{"compound": "interface of Cd₀.₅Mg₀.₅Te with MgTe, strained to CdTe (001)", "method": "HSE06 + SOC", "conduction-band edge of MgTe above that of Cd₀.₅Mg₀.₅Te [eV]": 0.540, "valence-band edge of Cd₀.₅Mg₀.₅Te above that of MgTe [eV]": 0.345, "calculated band gap of Cd₀.₅Mg₀.₅Te [eV]": 2.049, "calculated band gap of MgTe [eV]": 2.935}
{"compound": "interface of KNbO₃ with KTa₀.₇₅Sb₀.₂₅O₃, strained to PrScO₃ (001)", "method": "a dielectric-dependent hybrid + SOC", "remark": "this method failed a lab check: barrier for electrons", "conduction-band edge of KTa₀.₇₅Sb₀.₂₅O₃ above that of KNbO₃ [eV]": 0.826}